{"compound": "the Si adatom on Ni/Si-terminated δ-Ni2Si(001)", "system": "ideal cut, lowest-energy termination", "method": "RPBE + transition-state theory with r2SCAN vibrations", "remark": "the same calculation in r2SCAN missed its lab check on pure metals' adatoms; its lowest form is Ni vacancy plus Si adatom plus Ni adatom; this ideal face wouldn't be stable in equilibrium", "log10[Dd (cm²/s)] along [010] at T = 300 °C": -6.8, "lg(δD) for surface mass transport parallel to [010], δD in cm³/s, T = 100 °C, stoichiometric crystal": -26.6, "lg(δD) for surface mass transport parallel to [010], δD in cm³/s, T = 300 °C, stoichiometric crystal": -20.9, "lg(δD) for surface mass transport parallel to [010], δD in cm³/s, T = 400 °C, stoichiometric crystal": -19.3}
{"compound": "V_Si on Si-terminated C11b WSi2(112)", "system": "top atoms shifted to the lowest form found in the cut's own cell", "method": "r2SCAN + transition-state theory with r2SCAN vibrations", "remark": "this method missed its lab check on pure metals' adatoms; may depend on the cell's size; this form of the face wouldn't be stable in equilibrium", "log10 of the defect diffusion coefficient in cm²/s at 300 °C perpendicular to [11-1]": -5.0}